DFT results

r2SCAN+rVV10 predicts that the band of the up-and-down vibration of H bonded to three Mo (mixed with the in-plane vibration of H bonded to three Mo; one mode per cell) at the reacting site after the step NH3 → NH2* + H* (NH3 dissociates at a bond to H) on Mo(110) covered by half a monolayer of O in 3-fold hollow sites with (2×1) periodicity (1.1 nm² cell) (remark: not checked against measurements; the product may have lower forms) has an integrated IR absorption intensity per cell, polarised along the surface normal of 1.6 km/mol.
r2SCAN+rVV10 predicts that the band of the O-H stretch of OH bonded to Si (one mode per cell) at the reacting site after the step O-HfBr3* + NH3 → O-HfBr2(NH2)* + HBr (earlier: HfBr4 binds at O-H and loses Br as HBr) on (101) surface of α-cristobalite SiO2 with 4.9 Q³ silanols/nm² (1.6 nm² cell) (remark: not checked against measurements; the product may have lower forms) has an integrated IR absorption intensity per cell, polarised along the surface normal of 7.3 km/mol.
PBEsol predicts that the band of the skeletal bend at C bonded to C and three F (mixed with the antisymmetric C-F stretch of CF bonded to C and two F; skeletal bend at C bonded to C and two O; the 2nd highest in wavenumber of 4 such; one mode per cell) at the reacting site after the step OH* + CF3COOH → O2CCF3* + H2O on hydroxylated (-111)-oriented monoclinic HfO2 surface with 2.3 × 10¹⁴ terminal and 2.3 × 10¹⁴ bridging OH per cm² (1.3 nm² cell) (remark: not checked against measurements; the product may have lower forms) has an integrated IR absorption intensity per cell, polarised along the surface normal of 0.5 km/mol.
r2SCAN+rVV10 predicts that the band of the bend of OH bonded to Ga and In (mixed with the bend of OH bonded to two Zn; the lower in wavenumber of 2 such; one mode per cell) at the reacting site before the step O-SiH3* + H2O → O-SiH2(OH)* + H2 (earlier: SiH3(NiPr2) binds at O-H and loses NiPr2 as HNiPr2) on amorphous InGaZnO4 with 6.9 OH per nm² (1.2 nm² cell) (remark: not checked against measurements; one small patch, and a learned potential made the glass) has an integrated IR absorption intensity per cell, polarised along the surface normal of 3.8 km/mol.
rev-vdW-DF2 predicts that the band of the symmetric N-H stretch of NH2 bonded to Si (2 modes per cell) at the reacting site before the step N-H* + Hf(NEtMe)4 → N-Hf(NEtMe)3* + HNEtMe on (NH2 + H)/Si(100)-(2×1) with one pair on every dimer and all pairs oriented alike along the row (1.2 nm² cell) (remark: not checked against measurements) has an integrated IR absorption intensity per cell, polarised along the surface normal of 5.7 km/mol.
PBEsol gives the band of the rock of NH2 bonded to Si (the lower in wavenumber of 2 such; one mode per cell) at the reacting site after the step N-MoF5* + N2H4 → N-MoF4(NHNH2)* + HF (earlier: MoF6 binds at N-H and loses F as HF; one surface proton had also moved) on β-Si3N4(0001) with 6.0 NH2 and 6.0 NH per nm² (1.5 nm² cell) (remark: not checked against measurements; the product may have lower forms; rough, from few k-points) a total in-plane IR intensity per cell (both components added) of 380 km/mol.
r2SCAN+rVV10 gives the band of the bend of OH bonded to three Al (the 3rd highest in wavenumber of 4 such; one mode per cell) at the reacting site after the step O-H* + HfCl4 → O-HfCl3* + HCl on OH-terminated α-Al2O3(1-102) with 4.1 terminal OH nm⁻² and 4.1 bridging OH nm⁻² (1.2 nm² cell) (remark: not checked against measurements; the product may have lower forms) an integrated IR absorption intensity per cell, polarised along the surface normal of 0.9 km/mol.
PBEsol gives the band of the Al-N stretch of NH bonded to Al and Hf (mixed with the bend of NH bonded to Al and Hf; twist of NH2 bonded to Al and Hf; one mode per cell) at the reacting site before the step N-H* + N-Hf(NH2)3* → (N)2Hf(NH2)2* + NH3 (earlier: HfCl4 binds at N-H and loses Cl as HCl, then NH3 replaces the grafted group's Cl with NH2, releasing HCl (three times)) on AlN(10-10) fully covered with Al–NH2 and N–H groups (one adsorbate per top-layer Al or N) (0.9 nm² cell) (remark: not checked against measurements; another conformer than in r2SCAN+rVV10; rough, from few k-points) a total in-plane IR intensity per cell (both components added) of 1.6 km/mol.